First-principles data

the reaction Mo(CH2CHCH2)* + O* → Mo(CH2CHCH)* + OH* on Mo(110) by optB88-vdW//rev-vdW-DF2 (remark: the same calculation in rev-vdW-DF2 missed its lab check) -> activation energy E_a (reference: reactants adsorbed separately) 1.29 eV
elementary step CH₃C(O)₂CHC(CH₂)O* + O* → CH₃C(O)₂CHC(CH)O* + OH* on Ru(101̄1) by rev-vdW-DF2 (remark: this method missed its lab check; close to its periodic image, so may depend on the cell's size) -> activation energy E_a (reference: reactants adsorbed separately) 1.59 eV